DFT results

non-crystalline In-Zn oxide of metal composition In:Zn = 1:3, O atom (bonded to 1 In and 3 Zn at 1.89 to 2.15 Å), defect-free, quenched sample 4 by LAK on r2SCAN geometries (remark: such values missed their lab check; a learned potential made the glass) => nuclear quadrupole coupling constant C_Q of ¹⁷O -1.57 MHz
SeO(OH)2⁺ formation from gas-phase SeO2(OH)2 (e⁻ + SeO2(OH)2 → SeO(OH)2⁺ + O + 2e⁻) by CCSD(T)//ωB97X-D3(BJ) (remark: not checked against measurements) => 0 K thermochemical threshold energy 13.23 eV
free-standing (111) slab of monoclinic (P21/c) Hf0.5Zr0.5O2 with 5 cation layers, Hf and Zr in alternate planes, with 1 × (O added as a peroxide) on each face per 49 Å² cell by one-shot HSE06 on r2SCAN+rVV10 orbitals and geometries (remark: not checked against measurements; the k-mesh can miss a band edge) => ionization energy of the surface with the higher vacuum level 7.54 eV, ionization energy of the surface with the lower vacuum level 7.45 eV, depth of the conduction band minimum below the higher of the two surface vacuum levels 2.70 eV, electron affinity of the surface with the lower vacuum level 2.62 eV, theoretical E_g (counting any surface states) 4.8 eV
gas-phase dissociative ionization e⁻ + SnH3Et → SnH2Et + H⁺ + 2 e⁻ by ωB97M-V//ωB97X-D3(BJ) (remark: not checked against measurements) => 0 K thermochemical threshold energy 16.67 eV
an isolated pair of neutral Be and Cu atoms, lowest electronic state found, head-on collision, by centre-of-mass energy by scalar-relativistic Hartree-Fock (remark: not checked against measurements) => r_min(E = 1 eV) 1.699 Å, r_min(E = 3 eV) 1.476 Å, r_min(E = 10 eV) 1.169 Å, r_min(E = 30 eV) 0.903 Å, r_min(E = 100 eV) 0.667 Å, r_min(E = 300 eV) 0.4733 Å
a-InGaZnO4 (low density, 5.24 g/cc), Ga atom (bonded to 4 O; 3.90 Å from the defect) at an O vacancy (charge +2; the missing O was bonded to 2 In and 1 Zn; nearest metals In at 2.0 Å, In at 2.1 Å, Zn at 2.3 Å, Ga at 3.1 Å and Zn at 3.2 Å) by DFT (r2SCAN) (remark: not checked against measurements; a learned potential made the glass; includes a lasting rearrangement of the glass; without the cell's charged background, about 0.2 eV higher per unit of positive charge; with the core hole its sign may differ) => initial-state Ga 1s core-level shift (CLS) from the mean Ga binding energy in the defect-free film 0.34 eV, defect-induced initial-state shift in the Ga 1s binding energy of the same atom 0.33 eV
isolated neutral Fe–Tc diatomic system, lowest electronic state found, head-on collision, by centre-of-mass energy by scalar-relativistic PBE0 (remark: not checked against measurements) => r_min(E = 1 eV) 1.747 Å, r_min(E = 3 eV) 1.569 Å, r_min(E = 10 eV) 1.390 Å, r_min(E = 30 eV) 1.215 Å, r_min(E = 100 eV) 0.997 Å, r_min(E = 300 eV) 0.796 Å
dangling bond on an N atom bonded to two Si, near the Si4O5N2–Si(001) interface, 4.6 Å into the amorphous Si4O5N2 from interface 2, total charge 0, reaction: N-H + H′2 → N-H′ + HH′ by hybrid DFT (HSE06) (remark: one path at one site in one model; not checked against measurements) => energy of the transition state with respect to a lone neutral passivated site and a free H2 molecule 3.26 eV, relative energy of the final state (zero = neutral passivated site alone + H2 gas) 0.13 eV
gaseous TaH⁺, quartet, cation of: tantalum monohydride by r2SCAN-D4//ωB97X-D3(BJ) (remark: the doublet is spin-contaminated, so the true gap may differ much) => ΔE_elec (doublet − quartet) 0.37 eV
isolated neutral Mg–Sn diatomic system, lowest electronic state found, relative to the separate atoms by scalar-relativistic Hartree-Fock (remark: not checked against measurements) => energy relative to the separated atoms at R = 0.2 Å 10723.2 eV, energy relative to the separated atoms at R = 0.25 Å 6603.0 eV, energy relative to the separated atoms at R = 0.3 Å 4379.7 eV, energy relative to the separated atoms at R = 0.35 Å 3056.9 eV, energy relative to the separated atoms at R = 0.4 Å 2172.0 eV, energy relative to the separated atoms at R = 0.45 Å 1563.0 eV
4H-silicon carbide, Pt_i, in the lowest form on its migration path by hybrid DFT (HSE06) (remark: a rival form or path lies close; not checked against measurements) => minimum principal component of the elastic dipole tensor, charge state +2, Fermi level at the valence band maximum (positive for expansion) 23.0 eV, middle principal elastic dipole moment at charge +2, Fermi level at VBM (sign convention: positive expands the crystal) 29.7 eV, highest elastic dipole principal value for the defect with charge +2, Fermi level at the top of the valence band (expansion positive) 47.4 eV
β-Si3N4 in P63/m, interstitial Au, in the lowest form on its migration path by DFT-PBEsol (remark: not checked against measurements) => ΔV_rel (q = +1, E_F = E_V) 4.4 Å3, ΔV_rel (q = +1, E_F = E_C) 6.5 Å3
an isolated pair of neutral He and Se atoms, lowest electronic state found, spin-unrestricted by scalar-relativistic r2SCAN => expectation value of the S² operator with the atoms 0.3 Å apart 0.00, expectation value of the S² operator with the atoms 0.35 Å apart 0.00, expectation value of the S² operator with the atoms 0.4 Å apart 0.00, expectation value of the S² operator with the atoms 0.45 Å apart 0.00, expectation value of the S² operator with the atoms 0.5 Å apart 0.00, expectation value of the S² operator with the atoms 0.6 Å apart 0.00
non-crystalline In-Ga oxide of metal composition In:Ga = 2:1, O atom (bonded to 2 In and 1 Ga; 3.60 Å from the defect) at interstitial H (charge +1; as a hydroxyl; nearest metals Ga at 2.3 Å, Ga at 2.5 Å, In at 2.7 Å, In at 3.1 Å and In at 3.3 Å) by HSE06 on r2SCAN geometries (remark: such values missed their lab check; a learned potential made the glass; includes a lasting rearrangement of the glass) => nuclear quadrupole coupling constant C_Q of ¹⁷O 6.17 MHz
a-HfO2 slab with 6.7 surface OH per nm², reaction O-H* + HfCp2Me2 → O-Hf(C5H5)Me2* + CpH (HfCp2Me2 = bis(cyclopentadienyl)dimethylhafnium) at a full inhibitor layer of butanethiol (bound by BuSH + OH* → C4H9S* + H2O; 3.3 per nm²), less one molecule per cell,, 1.19 nm² cell by ωB97M-V//r2SCAN+rVV10 (remark: not checked against measurements; one patch of a glass that a learned potential made) => E_TS relative to the separated reactants 0.32 eV, E_TS − E_IS, with the adsorbed state as initial state (IS) 1.26 eV, inhibitor-induced shift in transition-state energy (inhibited minus uninhibited surface, each at its best site) 0.27 eV, reaction energy before product desorption, relative to the separated reactants -0.87 eV, ΔE_r for non-interacting reactants going to non-interacting products -0.45 eV
amorphous In-Ga-Zn-O (In:Ga:Zn = 4:1:1), In atom (bonded to 5 O; 3.49 Å from the defect) at an O vacancy holding one H (charge +1; as H on metal; the missing O was bonded to 2 In, 1 Ga and 1 Zn; nearest metals In at 2.1 Å, Ga at 2.1 Å, In at 2.2 Å, Zn at 2.4 Å and Zn at 3.4 Å) by DFT (r2SCAN) (remark: not checked against measurements; a learned potential made the glass; without the cell's charged background, about 0.2 eV higher per unit of positive charge; with the core hole its sign may differ) => initial-state In 1s core-level shift (CLS) from the mean In binding energy in the defect-free film 0.13 eV, defect-induced initial-state shift in the In 1s binding energy of the same atom 0.09 eV